DFT results

interstitial H near the interface of SiO2 on Si(110), 7.5 Å into the Si from interface 2, bonded to 2 Si at charge +1, bonded to 1 Si at charge -1 | hybrid DFT (HSE06) (remark: one site in one model; a metastable level; this method missed its lab check; includes rebonding) | optical (vertical) transition level ε_opt(-1→0) above the valence band edge of Si: 0.31 eV | Franck-Condon relaxation energy in charge state 0 after the vertical transition from -1: 0.30 eV | mass-weighted displacement ΔQ between charge states 0 and -1: 5.6 amu^½ Å
HfO2/SiO2/Si(110), Si dangling bond (backed by three Si, a centre of the Pb family) near the interface, 0.8 Å inside the Si from interface 1, where its top (110) surface meets SiO2 | hybrid DFT (HSE06) (remark: one site in one model; this method failed its lab check) | optical (vertical) transition level ε_opt(+1→0) above the valence band edge of Si: 0.48 eV | Franck-Condon relaxation energy in charge state 0 after the vertical transition from +1: 0.30 eV | optical (vertical) transition level ε_opt(0→+1) above the valence band edge of Si: -0.14 eV | Franck-Condon relaxation energy in charge state +1 after the vertical transition from 0: 0.31 eV | mass-weighted displacement ΔQ between charge states +1 and 0: 2.9 amu^½ Å
silicon vacancy close to the Si(001)/HfO2 interface, in Si, d = 8.5 Å from interface 1 (top Si(001) face/HfO2), site CN = 4 (Si) | hybrid DFT (HSE06) (remark: one site in one model; the defect moves or rebonds away from this site; not converged with the cell's size; this method missed its lab check; includes rebonding) | optical (vertical) transition level ε_opt(0→-1) above the valence band edge of Si: 1.06 eV | Franck-Condon relaxation energy in charge state -1 after the vertical transition from 0: 0.44 eV | optical (vertical) transition level ε_opt(-1→0) above the valence band edge of Si: 0.31 eV | Franck-Condon relaxation energy in charge state 0 after the vertical transition from -1: 0.32 eV | mass-weighted displacement ΔQ between charge states 0 and -1: 9.8 amu^½ Å
interstitial H near the interface of Si4O5N2 on Si(001), 0.1 Å into the Si from interface 1, bonded to 1 N at charge +1, bonded to 1 Si at charge -1 | hybrid DFT (HSE06) (remark: one site in one model; a metastable level; this method missed its lab check; includes rebonding) | optical (vertical) transition level ε_opt(-1→0) above the valence band edge of Si: 0.32 eV | Franck-Condon relaxation energy in charge state 0 after the vertical transition from -1: 0.48 eV | mass-weighted displacement ΔQ between charge states 0 and -1: 4.8 amu^½ Å